With HSE06-D3(BJ)//r²SCAN+rVV10, we obtain for the etch step (*N)2(*NH)SiCl + HF(g) + H2O(g) → (*N)2SiClF + *NH2 + H2O(g) (HF breaking the Si-N back bond (to *NH), with H2O as the proton's relay) on β-Si3N4(0001) with 6.0 Cl and 6.0 NH per nm² (1.50 nm² cell) (remark: one edge is a state of the slab's back) a theoretical energy gap E<sub>g</sub> of the thin slab with its surface states prior to the reaction of 4.97 eV, a highest occupied level of the slab relative to the vacuum level before reaction of -7.06 eV and an E<sub>LUMO</sub> (slab, before reaction, vs. vacuum) of -2.09 eV.
With HSE06-D3(BJ)//r²SCAN+rVV10, we obtain for the etch step (*Si)2(*SiH)Si• + CCl4(g) → (*Si)2(*SiH)SiCl + CCl3(g) (the dangling bond taking Cl from CCl4) on Si(100)(2×1) with two H atoms per dimer (one on each Si) (1.18 nm² cell) (remark: its k-points omit Γ, so the gap may be too wide) a theoretical energy gap E<sub>g</sub> of the thin slab with its surface states prior to the reaction of 1.47 eV, a highest occupied level of the slab relative to the vacuum level before reaction of -5.29 eV, an E<sub>LUMO</sub> (slab, before reaction, vs. vacuum) of -3.82 eV, a theoretical thin-slab band gap including surface states after the reaction step and removal of any gaseous product of 2.10 eV, a highest occupied energy level of the slab relative to vacuum after the reaction step and removal of any gaseous product of -5.71 eV and a lowest unoccupied eigenvalue of the reacted slab, referenced to the vacuum level, with no gas-phase products present of -3.61 eV.